Calculated properties

## diamond cubic Si (space group Fd-3m, no. 227), complex formed by Zn at a substitutional site and Zn at a substitutional site, charge 0, spin 1, about D3d symmetry, nucleus: Si with 4 Si at 2.36 Å, 4.42 Å from the atom with the most spin, mean of 6 alike
r2SCAN on HSE06 geometries results
remark: the ground state is unsure; probably depends on the cell's size
integrated spin magnetization in the atom's Voronoi volume: 0.002 electrons